{"compound": "loss of the N(CH₃)₂ ligand from Mo(N(CH₃)₂)* to the Mo(111) surface, leaving Mo*", "method": "RPBE//rev-vdW-DF2", "remark": "this method puts whole depositions too far uphill", "surface reaction energy ΔE, each adsorbate in its own cell [eV]": 0.45}
{"compound": "reaction Ru(CH2CHCHCH2)(PhEt)* + O* → Ru(CH2CHCHCH)(PhEt)* + OH* on Ru(10-15)", "system": "PhEt: ethylbenzene", "method": "rev-vdW-DF2", "remark": "this method puts whole depositions too far uphill", "surface reaction energy ΔE, each adsorbate in its own cell [eV]": -1.26}